First-principles data

Ga7AlAs8 in F-43m, Ir on Al's site, an ordered alloy by hybrid DFT (HSE06) => r_min(Ir–As), charge state q = -1 2.36 Å, distance of the Ir atom from the lattice site, charge -1 0.15 Å